H/Ge(100)-(2×1) (1 ML, one H per dimer atom), Xe atom (no bond to the surface) of reacted XeF2 (split into Xe (with no bond to the surface) and 2 × F (on Ge)), 0.78 nm⁻² coverage | PBEsol ΔSCF on r2SCAN+rVV10 geometries (remark: its lab check passed, but had no case like this; other products may be lower) | Xe 3d5/2 core-level binding energy (CLBE, from the surface's pre-adsorption vacuum level, aligned to one measured peak) 675.00 eV
gaseous MnCp(CO)(NH3), name: ammine(carbonyl)(cyclopentadienyl)manganese | ωB97M-V//ωB97X-D3(BJ) (remark: a ground state's spin is unsure) | multiplicity of the electronic ground state 3
amorphous ZrSiO4, one H2 molecule, at one cell's bottleneck, in a ring of 5 Zr, 4 Si and 9 O atoms, centred 2.04 Å from the nearest atom of the undisturbed glass, closest contact H to O 2.17 Å | rev-vdW-DF2 on r2SCAN+rVV10 geometries (remark: not checked against measurements; a learned potential made the glass) | permeation activation energy E_P (maximum along the most favorable pathway through the glass, measured from the free gas) 0.74 eV | percolation barrier for diffusion through the glass, measured from the deepest site 0.75 eV
amorphous HfO2 film on amorphous InGaZn4O7, O atom (bonded to 1 Ga at 1.85 Å, 2 Zn at 1.91 to 2.08 Å and 1 In at 2.40 Å; 2.4 Å from the defect's centre; 3.5 Å into the amorphous InGaZn4O7 from the interface) at an O vacancy (charge +2; 2.7 Å into the amorphous InGaZn4O7 from the interface) in a stack | HSE06 hybrid DFT (remark: one small model of the interface; includes a wider rearrangement of the stack) | ground-state intrinsic atomic orbital charge q_IAO of O -1.06 e
the reaction CH3C* + O* → CH2C* + OH* on Ir(100) | harmonic transition-state theory on rev-vdW-DF2 (remark: this method missed its lab check on barriers) | lg(k_f/s⁻¹) at 200 °C, site-normalised, unit coverages 3.1 | lg(k_f/s⁻¹) at 300 °C, site-normalised, unit coverages 4.6 | lg(k_f/s⁻¹) at 400 °C, site-normalised, unit coverages 5.7 | 300 °C reverse rate constant per site at unit coverages, log10(k/s⁻¹) 6.1
ordered AlSb0.75As0.25 (No. 215), W interstitial (W_i), ordered alloy, under the most favorable growth conditions for the defect, Δμ_W = 0 eV relative to the elemental phase | r2SCAN+rVV10 with HSE06 band edges (remark: a lower state may be missing; not checked against measurements) | formation energy at the VBM for charge state +2 2.67 eV | formation energy at the VBM for charge state +1 3.02 eV | formation energy at the VBM for charge state 0 3.81 eV | formation energy at the VBM for charge state -2 7.58 eV | formation energy with the Fermi level at midgap 3.73 eV
AlN(0001), with three F for every four top Al atoms, surface Al atom (bonded to 3 N, and to O of the adsorbate; 1.8 Å below the adsorbate-free surface's top heavy atom; Al-N 1.86 to 1.88 Å, Al-adsorbate O 1.93 Å) beside intact adsorbed acetylacetone (enol), coverage 1.00 per nm² | r2SCAN ΔSCF on r2SCAN+rVV10 geometries (remark: its lab check passed, but had no case like this; the slab has an unscreened polarization field; the slab's own field lowers the top's lines by roughly 0.55 eV against the substrate's; a bond of the surface opens) | XPS chemical shift of Al 2p3/2 from the substrate component 0.46 eV | initial-state part of BE(Al 2p3/2) − BE(substrate Al 2p3/2) 0.26 eV
clean Si(111)-2x2, adatom model, reaction B(CH3)3(g) → B(CH3)2* + CH3* (dissociative adsorption; B(CH3)2 goes to the Si rest atom and CH3 to the Si adatom) at an adatom and the nearest rest atom (bare Si and bare Si), slab model with a 1.54 nm² lateral cell | r2SCAN+rVV10 (remark: not checked against measurements) | ΔE_ads before reaction (negative if bound) -0.64 eV | energy change on going from the separated reactants to the product -1.74 eV